DFT results

rhombohedral GeNb₃(PO₄)₆ [R3, #146] by DFT-r2SCAN -> electron effective mass in the ab plane 3.8 mₑ, electron effective mass along c 2.6 mₑ
monoclinic K₂Tl₃InBr₆ [C2/m, #12] by r2SCAN+rVV10 -> mean Bader atomic volume of potassium 21.7 Å3, mean Bader atomic volume of thallium 33.2 Å3, mean Bader atomic volume of indium 31.8 Å3, mean Bader atomic volume of bromine 41.9 Å3
orthorhombic La₃ScO₆ [Cmc2₁, #36] by DFT-r2SCAN -> band gap pressure coefficient 1.5 meV/GPa, theoretical ∂Eg/∂(ln V) -0.17 eV, theoretical volume deformation potential of the minimum direct band gap 0.09 eV, bulk modulus under hydrostatic loading 116 GPa
orthorhombic Mn₂Au₃Al [Cmmm, #65] by DFT-r2SCAN -> mean Bader charge on manganese atoms 0.96 e, mean Bader charge on gold atoms -1.25 e, mean Bader charge on aluminum atoms 1.83 e
cubic Nb₃Sb [Pm3̄n, #223] by DFT-r2SCAN -> real part of the dielectric function at 633 nm 5.8, imaginary permittivity ε″ at 633 nm 27
cubic CaLaIrPd [F4̄3m, #216] by DFT-r2SCAN -> absorption cross section per unit volume of a small sphere in water from 400 to 700 nm 20 μm²/μm³, absorption cross section per unit volume of a small sphere in water from 700 to 1350 nm 4.7 μm²/μm³
monoclinic Sr₂Pd₂Ag₃ [C2/m, #12] by DFT-r2SCAN -> ħω_p (intraband, unscreened) 4.05 eV, smallest principal value of unscreened ħω_p 3.64 eV, lowest volume plasmon energy Ep 8.26 eV, negative of the ratio of the real to the imaginary part of the permittivity at 633 nm 0.34, solar absorptance at zero transmittance 42 %, luminous transmittance T_lum for a 10 nm thin film 43 %
Rb3Y2PuSe6 [C2/m] by r2SCAN+rVV10 -> mean atomic volume 30.7 Å³/atom
orthorhombic SrCaPdCu [Amm2, #38] by DFT-r2SCAN -> Cu-site Vzz 4.63 ×10²¹ V/m², electric field gradient asymmetry η at the copper nucleus 0.38, size of the Cu NMR quadrupolar coupling CQ 24.6 MHz, Cu NQR frequency ν_NQR (highest line) 12.6 MHz
orthorhombic LiLu(CN₂)₂ [Pbcn, #60] by r2SCAN shifted to the HSE06 gap -> lowest photon energy with direct absorption coefficient α_dir ≥ 1 μm⁻¹ 5.17 eV, theoretical absorption onset energy minus bandgap 0.26 eV, lowest photon energy with direct absorption coefficient α_dir ≥ 10 μm⁻¹ 5.55 eV, direct-transition absorption coefficient α(589 nm) 0.00 per μm, ideal solar cell efficiency for a 0.5 μm thick absorber with direct absorption only 0.0 %
tetragonal Ge₅Te₄Se [I4/mmm, #139] by GW (G0W0@HSE06) -> theoretical band gap 0.38 eV
triclinic C₆H₁₀Ag₂I₂N₂S₂ [P1̄, #2] by r2SCAN+rVV10 -> B0 15 GPa
cubic MgPdCuAg [F4̄3m, #216] by DFT-r2SCAN -> L* (CIELAB colour) 84, a* coordinate in CIELAB color space 2, CIE 1976 b* coordinate 10, chroma in the CIE L*a*b* colour space 10
hexagonal LaCu₂ [P6/mmm, #191] by DFT-r2SCAN -> L* (CIELAB colour) 81, a* coordinate in CIELAB color space 16, CIE 1976 b* coordinate 15, chroma in the CIE L*a*b* colour space 21
cubic Cu₃As₄O₆F₆ [I23, #197] by r2SCAN+U -> theoretical band gap 2.68 eV
tetragonal V₁₄MoRu [P4/mmm, #123], 99Ru Mössbauer spectroscopy by DFT-r2SCAN -> ruthenium isomer shift referenced to metallic ruthenium 0.26 mm/s, ruthenium nuclear quadrupole coupling e²Qq -0.05 mm/s, Ru-site Vzz -0.63 ×10²¹ V/m², electric field gradient asymmetry η at the ruthenium nucleus 0.00
hexagonal BaCuAg [P6̄m2, #187] by DFT-r2SCAN -> Ba 5d projected DOS at the Fermi level (states/eV per Ba atom) 0.55, Cu 3d projected DOS at the Fermi level (states/eV per Cu atom) 0.043, Ag 4d projected DOS at the Fermi level (states/eV per Ag atom) 0.025
orthorhombic Y₃Zn₉Si₂ [Immm, #71] by DFT-r2SCAN -> Drude plasma energy ħΩ_p 3.83 eV, rms Fermi velocity ⟨v_F²⟩^(1/2) 5.58 ×10⁵ m/s, product of electrical resistivity ρ and carrier mean free path λ 19.8 ×10⁻¹⁶ Ω m², minimum unscreened plasma frequency 3.30 eV, Drude plasma energy (maximum over directions) 4.51 eV, ρ0λ along the best axis 14.5 ×10⁻¹⁶ Ω m²
cubic YIrBi [F4̄3m, #216] by r2SCAN+rVV10 -> Y 4d projected DOS at the Fermi level (states/eV per Y atom) 0.84, Ir 5d projected DOS at the Fermi level (states/eV per Ir atom) 0.81, Bi 6s projected DOS at the Fermi level (states/eV per Bi atom) 0.021, Bi 6p projected DOS at the Fermi level (states/eV per Bi atom) 0.68
monoclinic NpICl₃ [P2₁/m, #11] by r2SCAN+rVV10 shifted to the HSE06 gap -> theoretical absorption onset energy minus bandgap 0.01 eV, lowest photon energy with direct absorption coefficient α_dir ≥ 10 μm⁻¹ 2.77 eV, direct-transition absorption coefficient α(589 nm) 2.4 per μm, ideal solar cell efficiency for a 0.5 μm thick absorber with direct absorption only 20.7 %
C8H8O2S2 [P-1] by r2SCAN+rVV10 -> closest C–H contact distance 1.08 Å, closest C–O contact distance 1.23 Å, minimum C–C interatomic distance 1.36 Å, closest C–S contact distance 1.72 Å
orthorhombic Sc₆Rh₅Ga [Immm, #71] by DFT-r2SCAN -> mean Bader charge on scandium atoms 1.56 e, mean Bader charge on rhodium atoms -1.67 e, mean Bader charge on gallium atoms -1.03 e
LaYNi2 [Pmc21] by DFT-r2SCAN (remark: metallic, and in good metals electrons carry most of the heat) -> K/G 3.76, longitudinal sound velocity vL 3.74 km s⁻¹, transverse sound velocity 1.66 km s⁻¹, average elastic wave velocity vm 1.87 km s⁻¹, TD 201 K, minimum lattice thermal conductivity 0.51 W/m-K
monoclinic CaAg₂CrF₈ [P2/m, #10] by DFT-HSE06 -> maximum magnitude of the atomic-sphere moment μ(Cr) 2.42 μB, maximum magnitude of the atomic-sphere moment μ(Ag) 0.33 μB, maximum magnitude of the atomic-sphere moment μ(F) 0.11 μB
ZrSbH [P-6m2] by DFT-r2SCAN -> D(EF) with spin-orbit interaction 0.004 per eV per atom
tetragonal Cs₂HgAlBr₅ [I4mm, #107] by DFT-HSE06 -> theoretical band gap 3.94 eV
monoclinic Rb₂Ag₂PaTe₄ [C2/m, #12] by r2SCAN+rVV10 -> me* along b 4.2 mₑ, effective electron mass at 15° to the c direction 4.7 mₑ, conduction-band effective mass 15° off the bc-plane normal 29 mₑ
tetragonal CrRuPt₂ [P4/mmm, #123] by DFT-r2SCAN -> closest Cr–Ru contact distance 2.71 Å, minimum Pt–Pt interatomic distance 2.71 Å
orthorhombic BaSr₅In₆ [Cmmm, #65] by DFT-r2SCAN -> imaginary part of the dielectric constant due to interband transitions at 3 eV 5.1, imaginary part of the dielectric constant due to interband transitions at 5 eV 4.3
monoclinic Ti₂V₂C₃ [C2/m, #12] by DFT-r2SCAN -> mean Bader atomic volume of titanium 9.0 Å3, mean Bader atomic volume of vanadium 10.6 Å3, mean Bader atomic volume of carbon 12.1 Å3
trigonal CsGd(SO₄)₂ [P3̄, #147] by DFT-r2SCAN -> G-modulus 13.0 GPa, modulus of elasticity 29.5 GPa, lateral contraction ratio ν 0.14, volumetric mass density 3.68 g/cm3, bulk modulus under hydrostatic loading 13.4 GPa, universal anisotropy factor AU 0.67
tetragonal Pt₉Zn₂Sb [P4/mmm, #123] by DFT-r2SCAN -> imaginary part of the dielectric constant due to interband transitions at 3 eV 19, imaginary part of the dielectric constant due to interband transitions at 5 eV 7.2